Computed values

[r²SCAN] NaBiF6 (sodium hexafluorobismuthate) (space group Fm-3m, #225), neutral Na vacancy, 32-atom supercell: largest spin moment on one atom = 0.099 μB
[GGA-PBEsol] SiSn (space group R3m), Sb substituting for Sn (site 4 of 5), 5% Sb: density of states within about 0.4 eV of the Fermi level = 0.140 states/eV per atom